Formula & System & Theory & Remark & Electric quadrupole coupling constant C_Q of the O-17 nucleus [MHz] \\
\hline
melt-quenched amorphous InGaZnO4 (quench rate 270 K/ps) & O atom (bonded to 3 Ga at 1.85 to 1.90 Å), no defects, quench #6 & LAK on r2SCAN geometries & such values missed their lab check; a learned potential made the glass & 5.15 \\